Calculated properties

[r2SCAN] Ca2H2Te (No. 139), (001) facet (remark: may be polar): surface energy per unit area = 1.62 J m⁻²
[r2SCAN+rVV10] As5Te4 (No. 164), (01-13) facet: surface energy per unit area = 0.29 J m⁻²